Calculated properties

When the reaction HCOOH* → HCO* + OH* on Ir(211) precovered with 1.6 (EtCp) per nm² (1.82 nm² cell) is calculated with RPBE//rev-vdW-DF2 (remark: any barrier to entering the layer is left out), the energy of the activated complex relative to the reactant in the gas phase is 0.56 eV.